Computed values

Electron carriers in RhSnS in P21/c was studied in r2SCAN with spin–orbit coupling (remark: The undoped crystal's own electrons and holes change the coefficient by 10 μV/K or more up to 10¹⁹ per cm³ at 300 K, up to 10²⁰ at 600 K and up to 10²¹ at 900 K, and the second set's often at heavier doping and lower temperature too. Those values, of which some even have their sign reversed, hang on the gap, and on giving electrons and holes the same relaxation time. r2SCAN usually makes a gap too narrow. HSE06 gives these bands a gap of 0.53 eV), where its maximum power factor per unit relaxation time (PF/τ) for Seebeck magnitudes ≥ 100 μV/K at 300 K equals 14 ×10¹⁰ W/(m K² s).

Mobile holes (h⁺) in CaAs2O6 in P-31m was studied in HSE06 with spin–orbit coupling (remark: The holes are so heavy that they may hop rather than move in bands, which the calculation assumes), where its peak τ-scaled power factor σS²/τ at 300 K equals 24 ×10¹⁰ W/(m K² s), its peak τ-scaled power factor σS²/τ at 600 K equals 31 ×10¹⁰ W/(m K² s) and its peak τ-scaled power factor σS²/τ at 900 K equals 31 ×10¹⁰ W/(m K² s).

Within r2SCAN with spin–orbit coupling, electron carriers in LiMgAuSn in F-43m (remark: The undoped crystal's own electrons and holes change the coefficient by 10 μV/K or more up to 10²¹ per cm³ at 300 K, up to 10²¹ at 600 K and up to 10²¹ at 900 K, and the second set's often at heavier doping and lower temperature too. Those values hang on the overlap, and on giving electrons and holes the same relaxation time. r2SCAN can close a real gap. HSE06 gives these bands no gap) is found to have a peak τ-scaled power factor σS²/τ at 300 K of 0.059 ×10¹⁰ W/(m K² s), a peak τ-scaled power factor σS²/τ at 600 K of 0.94 ×10¹⁰ W/(m K² s) and a peak τ-scaled power factor σS²/τ at 900 K of 4.2 ×10¹⁰ W/(m K² s).

Within HSE06 with spin–orbit coupling, electrons in Sc2Te3 in P21/m is found to have a peak τ-scaled power factor σS²/τ at 300 K of 19 ×10¹⁰ W/(m K² s), a peak τ-scaled power factor σS²/τ at 600 K of 41 ×10¹⁰ W/(m K² s) and a peak τ-scaled power factor σS²/τ at 900 K of 56 ×10¹⁰ W/(m K² s).

Electron carriers in Na2ZrSe3 in C2/m was studied in HSE06 with spin–orbit coupling, where its peak τ-scaled power factor σS²/τ at 300 K equals 14 ×10¹⁰ W/(m K² s), its peak τ-scaled power factor σS²/τ at 600 K equals 31 ×10¹⁰ W/(m K² s) and its peak τ-scaled power factor σS²/τ at 900 K equals 39 ×10¹⁰ W/(m K² s).

Within HSE06 with spin–orbit coupling, electron carriers in CuAlTeS in Cc is found to have a peak τ-scaled power factor σS²/τ at 300 K of 11 ×10¹⁰ W/(m K² s), a peak τ-scaled power factor σS²/τ at 600 K of 29 ×10¹⁰ W/(m K² s) and a peak τ-scaled power factor σS²/τ at 900 K of 55 ×10¹⁰ W/(m K² s).

Within HSE06 with spin–orbit coupling, mobile holes (h⁺) in CsSn2Cl5 in I4/mcm is found to have a peak τ-scaled power factor σS²/τ at 300 K of 13 ×10¹⁰ W/(m K² s), a peak τ-scaled power factor σS²/τ at 600 K of 16 ×10¹⁰ W/(m K² s) and a peak τ-scaled power factor σS²/τ at 900 K of 16 ×10¹⁰ W/(m K² s).

Electron carriers in NbRhGe in F-43m was studied in r2SCAN with spin–orbit coupling (remark: The undoped crystal's own electrons and holes change the coefficient by 10 μV/K or more up to 10¹⁸ per cm³ at 900 K, and the second set's often at heavier doping and lower temperature too. Those values hang on the gap, and on giving electrons and holes the same relaxation time. HSE06 gives these bands a gap of 1.33 eV), where its peak τ-scaled power factor σS²/τ at 300 K equals 7.5 ×10¹⁰ W/(m K² s), its peak τ-scaled power factor σS²/τ at 600 K equals 20 ×10¹⁰ W/(m K² s) and its peak τ-scaled power factor σS²/τ at 900 K equals 37 ×10¹⁰ W/(m K² s).